First-principles data

compound, symmetry, theory, remark, energy of mixing from HfNbPd and HfNbNi in the P4/nmm structure [meV/atom]
Hf2Nb2NiPd, P4mm, HISS, doubtful: it includes the strain energy of another functional's geometry, 9.621